First-principles data

cubic AlBr₆Cs₂Na in Fm3̄m was studied in r2SCAN, where its highest zone-centre vibration of the computed cell equals 275.7 cm⁻¹.
Within r2SCAN, triclinic AsNP₆Pt₄ in P1 is found to have a highest zone-centre vibration of the computed cell of 690.6 cm⁻¹ and an energy of mixing from Pt2P3N and Pt2AsP3 in the P21 structure of 40.96 meV/atom.
Within r2SCAN, monoclinic Au₂Cl₂CsF₄Rb in Cm is found to have a highest zone-centre vibration of the computed cell of 584.2 cm⁻¹ and an energy of mixing from CsAuClF2 and RbAuClF2 in the C2/m structure of 1.137 meV/atom.
L12 Pd₃Sn in Pm3̄m was studied in HSE06, where its highest zone-centre vibration of the computed cell equals 211.8 cm⁻¹.
Within r2SCAN, ZnTe in F-43m is found to have a highest zone-centre vibration of the computed cell of 176.1 cm⁻¹.
monoclinic La₅O₉Sc in Cm was studied in r2SCAN, where its highest zone-centre vibration of the computed cell equals 609.8 cm⁻¹.
Within HSE06, rhombohedral CdGaPSe in R3m is found to have a highest zone-centre vibration of the computed cell of 347.2 cm⁻¹.
tetragonal ZnGa₂S₄ (zinc gallium sulfide) in I4̄2m was studied in HSE06, where its highest zone-centre vibration of the computed cell equals 365.8 cm⁻¹.
Mg2CuAgAl2 in C2/m was studied in SevenNet-0 (machine-learned potential), where its highest zone-centre vibration of the computed cell equals 410.6 cm⁻¹ and its energy of mixing from MgCuAl and MgAgAl in the Imma structure equals 1.563 meV/atom.
Within PBEsol, monoclinic F₈LaSrY in C2 is found to have a highest zone-centre vibration of the computed cell of 442.8 cm⁻¹.
monoclinic La₃NOSSe in Cm was studied in r2SCAN, where its highest zone-centre vibration of the computed cell equals 531.8 cm⁻¹ and its energy of mixing from La3NOS2 and La3NOSe2 in the C2/m structure equals 4.788 meV/atom.
tetragonal AgBSe₂ in I4̄2d was studied in PET-OMAD-S (machine-learned potential), where its highest zone-centre vibration of the computed cell equals 572.0 cm⁻¹.